Calculated properties

Calculations on cubic RbAu [#225] (at the lattice parameters of CsAu) with ωB97X yield a calculated bandgap energy of 6.31 eV.
Calculations on triclinic In₂AlGa₃As₆ [#1] with HSE06 yield a calculated bandgap energy of 1.17 eV.
Calculations on orthorhombic MgRuZn [#74] with PBEsol+DMFT yield a calculated bandgap energy of 0.00 eV.
Calculations on CdBe3S2Te2 [Pm] with HSE06 yield a calculated bandgap energy of 2.27 eV.
With PBEsol+D3(BJ), we obtain for ZnSn [P-6m2] a calculated bandgap energy of 0.00 eV.
With HSE06, we obtain for rhombohedral Gd₂Ir₃Ga [#166] a calculated bandgap energy of 0.00 eV.
Calculations on tetragonal BaWSe₄ [#141] (biaxially strained by -2% in the (001) plane) with HSE06 yield a calculated bandgap energy of 1.61 eV.
Calculations on tetragonal BaCu₂O₂ [#141] (strained +6.75% in shear between [001] and [100]) with r2SCAN yield a calculated bandgap energy of 1.53 eV.